formula	case	method	remark	result
amorphous mixed oxide of indium, gallium and zinc in the atomic proportions 2:2:1	O atom (bonded to 2 In and 1 Ga at 1.90 to 2.15 Å), defect-free, melt-quenched sample 2	LAK on r2SCAN geometries	such values missed their lab check; a learned potential made the glass	C_Q(¹⁷O) 4.37 MHz
free-standing (101) slab of polar orthorhombic (Pca21) Hf0.5Zr0.5O2 with 8 cation layers	polar c axis, alternating Hf and Zr planes, under +3% biaxial strain, clean surfaces	one-shot HSE06 on r2SCAN+rVV10 orbitals and geometries	not checked against measurements; it may have no barrier to the lower form; only metastable; the k-mesh can miss a band edge	ionization potential (IP) on the positive-polarization side 6.05 eV; ionisation energy at the polarisation's negative face 7.12 eV; electron affinity (EA) on the face with positive polarisation charge 1.42 eV; electron affinity of the negative polar surface 2.50 eV; theoretical bandgap (counting any surface states) 4.62 eV
clean (0001)-oriented β-Si3N4 slab	etch step CH3Cl(g) → CH3 (on 1 N) + Cl (on 1 Si) (CH3Cl breaking its C-Cl bond), 1.50 nm² supercell	r2SCAN+rVV10	the surface is metastable, as it has a lower form	interatomic Cl-C distance in the activated complex (bond cleaved by the reaction) 2.31 Å; lower bound on the imaginary frequency of the first-order saddle point 408 cm^-1
the second transition state in the aqueous cleavage of the Si-H bond of Si-H on the dimer of a nine-atom cage cut from Si(100) and capped with H (a cluster model of silicon) by F⁻	3 further explicit waters, etchant at 1 mol/L, associative path; at this point: Si-F forms, Si-O breaks and 3 H transfers	ωB97M-V/SMD//B3LYP-D4	-	Wiberg bond index of the Si–H bond to the leaving group 0.74; IAO-derived charge of the silicon center 0.65 e; IAO partial charge of the leaving hydrogen atom -0.26 e; bond order (Wiberg) of the nascent Si–F bond 0.25
a-Al2O3 (7.2 OH/nm²)	reaction O-H* + Mo(MeCp)(CO)2(NO) → O-Mo(CO)2(NO)* + MeCpH (Mo(MeCp)(CO)2(NO) = dicarbonyl(methylcyclopentadienyl)(nitrosyl)molybdenum) at a full inhibitor layer of aniline (bound by aniline + OH* → C6H6N* + H2O; 4.5 per nm²), surface cell area 1.11 nm²	rev-vdW-DF2//r2SCAN+rVV10	not checked against measurements; from a constrained structure, not a true saddle; one patch of a glass that a learned potential made; the slab has a lower form	transition-state energy relative to the separated reactants 7.23 eV; transition-state energy relative to the adsorbed state 7.75 eV; ΔE_TS = E_TS(with inhibitor) − E_TS(without inhibitor), best site on each surface 6.92 eV
the gas-phase dissociation mmp → CH3OCH2C(CH3)2 + O	parent molecule: 1-methoxy-2-methyl-2-propoxyl radical	r2SCAN-D4//ωB97X-D3(BJ)	not checked against measurements	dissociation energy at 0 K 4.03 eV
AlN(10-10) with 1 ML NH2 atop surface Al and 1 ML H atop surface N (one per site)	band of the symmetric N-H stretch of NH2 bonded to Al and Hf (one mode per cell) at the reacting site after the step N-H* + HfCl4 → N-HfCl3* + HCl, 0.9 nm² surface cell	r2SCAN+rVV10	noisy force constants; the product may have lower forms	longitudinal interatomic force constant (Cartesian IFC) of the bond 38.9 eV/Å²
reaction FeF2(CO)(g) → FeF(CO)(g) + F(g)	-	ωB97M-V//ωB97X-D3(BJ)	not checked against measurements	dissociation energy at 0 K 5.01 eV
elementary step Al(CH3)3Cl* + * → Al(CH3)3* + Cl* on Rh(111)	-	r2SCAN+rVV10//rev-vdW-DF2	this method puts whole depositions too far uphill; a pose with a barely broken bond is lower; the slab's lower magnetic state isn't used	Δ_rE for separately adsorbed species -1.56 eV
vacancy-compensated Co-doped Pca2₁ HfO2, Co on 6.25% of cation sites and vacancies on 3.12% of O sites	mechanically free, single SQS configuration Hf30Co2O62, uniform polarization flip, spacer layers turn polar and polar layers turn into spacers	DFT-PBEsol	the same calculation in r2SCAN+rVV10 missed its lab check; real films switch at far lower fields	theoretical intrinsic coercivity from the steepest slope of the polarization-reversal path, forward 12.9 MV/cm; backward intrinsic coercive field (maximum-slope estimate from the switching path) 8.4 MV/cm
NbCl5 adsorbate on a bare silicon (100) substrate, p(2×2) buckled-dimer surface	molecular adsorption, coverage 0.85 nm⁻²	RPBE-D3//r2SCAN+rVV10	the same calculation in r2SCAN+rVV10 missed its lab check; the gap nearly closes, so it's sensitive to the cell and method; at best metastable, as a reacted form is lower in r2SCAN+rVV10	binding energy to the surface (negative if bound) -1.71 eV
gaseous Mo(EtCp)2H	name: bis(ethylcyclopentadienyl)hydridomolybdenum	B2GP-PLYP-D3(BJ)//ωB97X-D3(BJ)	not checked against measurements; a ground state's spin is unsure	first adiabatic ionization energy 5.86 eV